First-principles data

When the (010) surface of orthorhombic Au2O3 (Fdd2, no. 43) (12.8 Å film) is calculated with DFT-LDA, the ionization potential is 6.87 eV.